Simulation summary

Task: estimate the DFT-LDA result for a neutral vacant Hg site in HgCsF3 in P4/mmm (30-atom supercell at -1.2% equibiaxial strain parallel to (001), pure elements as reservoirs).
Answer: energy of formation 4.16 eV